r2SCAN-D4/SMD//B3LYP-D4 predicts that H3PO4-induced splitting of Si(CH2SiH3)(OH)2-NHSiH3 (SiCN model cluster) at its Si–N bond with H3O⁺ as co-reactant under aqueous conditions (1 M pre-complexed etchant, +3 explicit H2O, associative route) (remark: this method missed its lab check; the change with temperature is unreliable; ωB97M-V's Si-N barriers are far below those from measured etch rates) has a log10 of the Eyring rate per bond in s⁻¹ (80 °C, 1 mol/L of preassociated etchant) of 4.9 and a log10 of the Eyring rate per bond in s⁻¹ (160 °C, 1 mol/L of preassociated etchant) of 4.2.
LC-ωPBE-D3(BJ)/SMD//B3LYP-D4 predicts that NH3-mediated aqueous Si–N bond hydrolysis in the Si(OSiH3)2(NH2)-NHSiH3 cluster model of SiO_xN_y (extra explicit waters: 3, etchant: 1 M, mechanism: associative) (remark: this method missed its lab check; the change with temperature is unreliable; probably overstates the barrier, as another protonated group would leave first; ωB97M-V's Si-N barriers are far below those from measured etch rates) has a log10 of the Eyring rate per bond in s⁻¹ (80 °C, 1 mol/L of etchant) of 4.5.
ωB97M-V/C-PCM//B3LYP-D4 gives hydrolytic cleavage of the germanium–silicon bond of the SiGe model compound GeH3-SiH3 facilitated by aqueous NH3 (microsolvated by 3 additional H2O, c(etchant) = 1 mol/L, direct path without an adduct) (remark: this method missed its lab check; the change with temperature is unreliable; rough, as its top isn't a saddle; ωB97M-V's barriers for Ge and SiGe are far above those from measured etch rates) a log10 of the Eyring rate per bond in s⁻¹ (80 °C, 1 mol/L of etchant) of -11.7.
PBE0-D3(BJ)/SMD//B3LYP-D4 gives the cleavage of the Si–Si bond in the Si cluster model SiF3-SiH2OH by aqueous HF2⁻ (extra explicit waters: 3, etchant: 1 M, mechanism: associative) (remark: this method missed its lab check; the change with temperature is unreliable) a log10 of the Eyring rate per bond in s⁻¹ (80 °C, 1 mol/L of etchant) of 2.5.
PBE0-D3(BJ)/SMD//B3LYP-D4 predicts that the Si(OSiH3)(SiH3)2-SiH3 + HF2⁻ reaction in water (Si-Si cleavage, cluster model of Si under native SiO_x) (extra explicit waters: 3, etchant: 1 M, mechanism: associative) (remark: this method missed its lab check; the change with temperature is unreliable) has a log10 of the Eyring rate per bond in s⁻¹ (80 °C, 1 mol/L of etchant) of -1.6.
ωB97M-V/SMD//B3LYP-D4 gives the cleavage of the Ge–Sn bond by aqueous F⁻ in the GeH2(OH)-SnH3 cluster model of GeSn (microsolvated by 3 additional H2O, c(etchant) = 1 mol/L, direct path without an adduct) (remark: this method missed its lab check) a log10 of the Eyring rate per bond in s⁻¹ (25 °C, 1 mol/L of etchant) of -8.7 and a log10 of the second-order Eyring rate constant per bond in L mol⁻¹ s⁻¹ (25 °C, dilute limit) of -8.7.
PBE0-D3(BJ)/SMD//B3LYP-D4 gives the reaction of Si(OH)3-F with aqueous H3O⁺ that breaks the Si-F bond by acid hydrolysis (cluster-continuum, 1 added explicit waters, etchant at 1 M, addition–elimination via an adduct) (remark: this method missed its lab check; the change with temperature is unreliable; with so few waters the barrier may be far off) a log10 of the Eyring rate per bond in s⁻¹ (80 °C, 1 mol/L of etchant) of -5.4 and a log10 of the Eyring rate per bond in s⁻¹ (160 °C, 1 mol/L of etchant) of -3.4.
DLPNO-CCSD(T)/CBS//B3LYP-D4 plus ωB97M-V/SMD solvation gives the aqueous SiH(SiH3)(OH)-H + OH⁻ reaction (Si-H cleavage, Si cluster model) (extra explicit waters: 3, etchant: 1 M, mechanism: associative) (remark: this method missed its lab check; the change with temperature is unreliable) a log10 of the Eyring rate per bond in s⁻¹ (80 °C, 1 mol/L of etchant) of 3.6.
r2SCAN-D4/SMD//B3LYP-D4 predicts that aqueous Zr-O scission with OH⁻ as the etching species (Zr(OH)3-OZr(OH)3 cluster for ZrO2) (microsolvated by 6 additional H2O, c(etchant) = 1 mol/L, bond hydrolysis) (remark: this method missed its lab check; the change with temperature is unreliable; the metal has fewer neighbors than in many solids, so may react far more easily than its film; the metal may hold too few waters; ωB97M-V's barriers on metals are below measured ones; forms with a further bridge, which can be much lower, were left out) has a log10 of the Eyring rate per bond in s⁻¹ (80 °C, 1 mol/L of etchant) of 6.8.
DLPNO-CCSD(T)/CBS//B3LYP-D4 plus ωB97M-V/SMD solvation gives the oxidation of the Si-C linkage of the cluster Si(OH)2F-CH3, modelling a low-dielectric-constant organosilicate, by aqueous H2O2 in the presence of F⁻ (multi-step oxidation pathway, 3 extra explicit waters, 1 mol L⁻¹ pre-associated etchant) (remark: this method missed its lab check; the change with temperature is unreliable) a log10 of the Eyring rate per bond in s⁻¹ (80 °C, 1 mol/L of preassociated etchant) of -8.8.
LC-ωPBE-D3(BJ)/SMD//B3LYP-D4 predicts that the aqueous cleavage of the Si-N bond of Si(NHSiH3)(NH2)2-NH2 (a cluster model of silicon nitride) by H3PO4 with H3O⁺ (3 further explicit waters, etchant at 1 mol/L, its parts already together, associative path) (remark: this method missed its lab check; the change with temperature is unreliable; ωB97M-V's Si-N barriers are far below those from measured etch rates) has a log10 of the Eyring rate per bond in s⁻¹ (80 °C, 1 mol/L of preassociated etchant) of 6.5 and a log10 of the Eyring rate per bond in s⁻¹ (160 °C, 1 mol/L of preassociated etchant) of 7.9.
LC-ωPBE-D3(BJ)/SMD//B3LYP-D4 gives the aqueous cleavage of the Ge-Si bond of Ge(SiH3)(OH)2-SiH3 (a cluster model of SiGe) by HF (2 further explicit waters, etchant at 1 mol/L, direct path with no adduct) (remark: this method missed its lab check; the change with temperature is unreliable; ωB97M-V's barriers for Ge and SiGe are far above those from measured etch rates) a log10 of the Eyring rate per bond in s⁻¹ (80 °C, 1 mol/L of etchant) of -14.3.
PBE0-D3(BJ)/SMD//B3LYP-D4 gives the aqueous cleavage of the Si-O bond of Si(OH)2F-OSiH3 (a cluster model of SiO2) by water (no further explicit waters, etchant at 1 mol/L, associative path) (remark: this method missed its lab check; the change with temperature is unreliable) a log10 of the Eyring rate per bond in s⁻¹ (80 °C, in pure water) of -6.1 and a log10 of the Eyring rate per bond in s⁻¹ (160 °C, in pure water) of -3.5.
LC-ωPBE-D3(BJ)/SMD//B3LYP-D4 predicts that HCl-mediated In–N bond scission in the InN model cluster InF2(H2O)-NHIn(OH)2(H2O) in water (via initial addition of the incoming ligand to the metal, 1 M etchant as a preformed complex, 3 added explicit waters) (remark: this method missed its lab check; the change with temperature is unreliable; the metal has fewer neighbors than in many solids, so may react far more easily than its film; the metal may hold too few waters; ωB97M-V's barriers on metals are below measured ones; forms with a further bridge, which can be much lower, were left out) has a log10 of the Eyring rate per bond in s⁻¹ (80 °C, 1 mol/L of preassociated etchant) of 1.3.
ωB97M-V/C-PCM//B3LYP-D4 predicts that the aqueous cleavage of the Ga-N bond of GaF2(H2O)-NHGa(OH)2(H2O) (a cluster model of GaN) by H2O2 (keeping its O-O bond) (plus 3 explicit H2O, etchant conc. 1 M, route beginning with attachment of the incoming group to the metal) (remark: this method missed its lab check; the change with temperature is unreliable; the metal has fewer neighbors than in many solids, so may react far more easily than its film; the metal may hold too few waters; ωB97M-V's barriers on metals are below measured ones; forms with a further bridge, which can be much lower, were left out) has a log10 of the Eyring rate per bond in s⁻¹ (80 °C, 1 mol/L of etchant) of 2.0.
LC-ωPBE-D3(BJ)/SMD//B3LYP-D4 gives Si–N bond scission by aqueous HF/H3PO4 in the SiN_x model cluster Si(NH2)(OH)2-NHSiH3 (1 M pre-complexed etchant, +3 explicit H2O, associative route) (remark: this method missed its lab check; the change with temperature is unreliable; probably overstates the barrier, as another protonated group would leave first; ωB97M-V's Si-N barriers are far below those from measured etch rates) a log10 of the Eyring rate per bond in s⁻¹ (80 °C, 1 mol/L of preassociated etchant) of 4.0 and a log10 of the Eyring rate per bond in s⁻¹ (160 °C, 1 mol/L of preassociated etchant) of 5.9.
DLPNO-CCSD(T)/CBS//B3LYP-D4 plus ωB97M-V/SMD solvation predicts that cleavage of the Si-N bond of SiF2-NH in ring SiF2NH(SiH2NH), a cluster model of silicon nitride, by HF plus H3O⁺ in water (1 M pre-complexed etchant, +3 explicit H2O, associative route) (remark: this method missed its lab check; the change with temperature is unreliable; rough, as its top isn't a saddle; ωB97M-V's Si-N barriers are far below those from measured etch rates) has a log10 of the Eyring rate per bond in s⁻¹ (80 °C, 1 mol/L of preassociated etchant) of 7.5.
r2SCAN-D4/SMD//B3LYP-D4 gives aqueous Al-N scission with OH⁻ as the etching species (AlCl2(H2O)-NHAl(OH)2(H2O) cluster for AlN) (microsolvated by 3 additional H2O, c(etchant) = 1 mol/L, bond hydrolysis) (remark: this method missed its lab check; the change with temperature is unreliable; the metal has fewer neighbors than in many solids, so may react far more easily than its film; the metal may hold too few waters; ωB97M-V's barriers on metals are below measured ones; forms with a further bridge, which can be much lower, were left out) a log10 of the Eyring rate per bond in s⁻¹ (80 °C, 1 mol/L of etchant) of 7.5.
LC-ωPBE-D3(BJ)/SMD//B3LYP-D4 predicts that AcOOH-mediated oxidation of the silicon model compound Si(OH)3–SiH2OH at its Si–Si bond in water (3 more waters included explicitly, 1 mol dm⁻³ etchant, oxidation proceeds stepwise) (remark: this method missed its lab check; the change with temperature is unreliable; a lower path may exist) has a log10 of the Eyring rate per bond in s⁻¹ (80 °C, 1 mol/L of etchant) of -1.4.
PBE0-D3(BJ)/SMD//B3LYP-D4 gives the cleavage of the Si–O bond by aqueous F⁻ in the Si(OH)3-OSi(OH)2F cluster model of SiO2 (extra explicit waters: 3, etchant: 1 M, mechanism: associative) (remark: this method missed its lab check; the change with temperature is unreliable) a log10 of the Eyring rate per bond in s⁻¹ (80 °C, 1 mol/L of etchant) of 4.7.
PBE0-D3(BJ)/SMD//B3LYP-D4 predicts that Si-Si bond cleavage in Si(SiH3)(OH)2-SiH3 (a cluster model of silicon) by HF in aqueous solution (cluster-continuum, 1 added explicit waters, etchant at 1 M, addition–elimination via an adduct) (remark: this method missed its lab check; the change with temperature is unreliable) has a log10 of the Eyring rate per bond in s⁻¹ (80 °C, 1 mol/L of etchant) of -2.2.
r2SCAN-D4/SMD//B3LYP-D4 predicts that the Hf-O bond-breaking step in the wet etch of HfF3-OSi(OH)3 (cluster model of Hf silicate) by aqueous H2O2 (O-O bond retained) (plus 3 explicit H2O, etchant conc. 1 M, route beginning with attachment of the incoming group to the metal) (remark: this method missed its lab check; the change with temperature is unreliable; B3LYP-D4 and ωB97M-V disagree, so the saddle may be misplaced; the metal has fewer neighbors than in many solids, so may react far more easily than its film; the metal may hold too few waters; ωB97M-V's barriers on metals are below measured ones; forms with a further bridge, which can be much lower, were left out) has a log10 of the Eyring rate per bond in s⁻¹ (80 °C, 1 mol/L of etchant) of 8.3.
PBE0-D3(BJ)/SMD//B3LYP-D4 gives the aqueous cleavage of the Si-N bond of SiF3-NHSiH3 (a cluster model of silicon nitride) by water (4 further explicit waters, in pure water, associative path) (remark: this method missed its lab check; the change with temperature is unreliable; rough, as its top isn't a saddle; ωB97M-V's Si-N barriers are far below those from measured etch rates) a log10 of the Eyring rate per bond in s⁻¹ (80 °C, in pure water) of 7.4 and a log10 of the Eyring rate per bond in s⁻¹ (160 °C, in pure water) of 6.9.
LC-ωPBE-D3(BJ)/SMD//B3LYP-D4 predicts that the aqueous cleavage of the Si-H bond of Si(OSiH3)(SiH3)2-H (a cluster model of silicon's native oxide) by HF with H3O⁺ (1 M pre-complexed etchant, +3 explicit H2O, associative route) (remark: this method missed its lab check; the change with temperature is unreliable) has a log10 of the Eyring rate per bond in s⁻¹ (80 °C, 1 mol/L of preassociated etchant) of -2.0.